First-principles data

bare Co(0001), ordered monolayer of the thiol C8H18S (R-SH → RS* + ½ H2, R = octyl), 5.44 molecules per nm², 2 per cell
functional: BEEF-vdW on rev-vdW-DF2 geometries
remark: not checked against measurements; uncertain by about 0.2 μB
change in the ferromagnetic slab's spin moment on coating: -0.4 μB per molecule